Task: estimate the GFN1-xTB (tight binding) result for Ga2AlAs3 (Cmc21) (-1% uniaxial strain along [100]).
Answer: total energy per atom referenced to zero strain 0.606 meV per atom and uniaxial stress (tension positive) -0.851 GPa